Computed values

NiCo2Ir (P-6m2), (11-20) face, 3.9 Å thick film
functional: HSE03
density of states within about 0.2 eV of the Fermi level: 0.312 states/eV per atom
spin polarisation near the Fermi level: -15.54 %
largest spin moment on one atom: 2.308 μB

HfNiAs2 (P4/nmm)
functional: HSE
density of states within about 0.2 eV of the Fermi level: 0.253 states/eV per atom